HISS gives a C dangling bond (backed by three Si, a C adatom over a second-layer C) with added Cl near the interface of SiO2 on the polar faces of 4H-SiC (0.4 Å from interface 1 on the amorphous SiO₂ side, Si-face (0001) 4H-SiC/SiO₂ interface) (remark: one site in one model; the site was built around H, so may be tight; a lower structure may be missing; a nearby site is lower; a lower state of another sort isn't counted; not checked against measurements) an E_b(Cl) at constant q = +1 (vs. free Cl atom, E_b > 0 means bound) of 0.35 eV.

r2SCAN gives a Si dangling bond (backed by three Si, a centre of the Pb family) with added Cl near the interface of (110) silicon with a SiO₂ overlayer (0.8 angstroms inside the silicon from interface 2) (remark: one site in one model; the site was built around H, so may be tight; a lower structure may be missing; not checked against measurements) an E_b(Cl) at constant q = 0 (vs. free Cl atom, E_b > 0 means bound) of 3.05 eV, a binding energy relative to an isolated Cl atom with the Fermi level at the Si valence band maximum (positive = bound) of 3.05 eV, a dissociation energy to release a free Cl atom with the Fermi level at midgap of Si (positive if bound) of 3.05 eV and an E_bind (isolated Cl atom reference, E_F = E_CBM(Si), > 0 if bound) of 3.05 eV.

r2SCAN gives a Si dangling bond (backed by two Si and one Ge, a centre of the Pb family) with added Cl near the interface of SiO₂/Si₀.₅Ge₀.₅(001) interface with the Si₀.₅Ge₀.₅ strained to Si (0.9 angstroms inside the Si₀.₅Ge₀.₅ from interface 1) (remark: one site in one model; the site was built around H, so may be tight; a lower structure may be missing; not checked against measurements) an E_b(Cl) at constant q = 0 (vs. free Cl atom, E_b > 0 means bound) of 3.95 eV, an energy released on binding a free Cl atom when E_F lies at the top of the Si₀.₅Ge₀.₅ valence band of 3.95 eV, a Cl binding energy E_b (free-atom reference, positive if bound, E_F at Si₀.₅Ge₀.₅ midgap) of 3.84 eV and a chlorine binding energy referenced to the isolated atom in the n-type limit (Fermi energy at the CBM of Si₀.₅Ge₀.₅, positive if favorable) of 3.63 eV.